Computed values

formula & symmetry & system & functional & result \\
\hline
rhombohedral NiMgLa$_{2}$O$_{6}$ & R-3, No. 148 & - & r2SCAN+U & mass density 6.65 g/cm^3; energy relative to the most stable decomposition products -9 meV/atom \\
perovskite RhCaO$_{3}$ & - & double counting: following, kelvin: 600 & PBEsol+DMFT at 600 K & smaller of the magnetic-ion shares of the valence and conduction band edge states in DMFT, taken as 0 when no gap exists or a wide band sets it 0.0 % \\